First-principles data

single Mg adatom at a densely packed step edge of Ag(100); transition-state theory on r2SCAN+rVV10 (remark: this method missed its lab check on barriers); downhill hop rate across the step edge, per path, 25 °C: 4700 s⁻¹; downhill hop rate across the step edge, per path, 100 °C: 320000 s⁻¹; downhill hop rate across the step edge, per path, 250 °C: 4e+07 s⁻¹; downhill hop rate across the step edge, per path, 400 °C: 5.7e+08 s⁻¹
a single Ag adatom at a B step (with a triangular microfacet) of Zr(0001); transition-state theory on r2SCAN+rVV10 with PBEsol's prefactor (remark: this method missed its lab check on barriers; the slab's magnetism may be an artefact); downhill hop rate across the step edge, per path, 25 °C: 5.1 s⁻¹; downhill hop rate across the step edge, per path, 100 °C: 1000 s⁻¹; downhill hop rate across the step edge, per path, 250 °C: 430000 s⁻¹; downhill hop rate across the step edge, per path, 400 °C: 1.2e+07 s⁻¹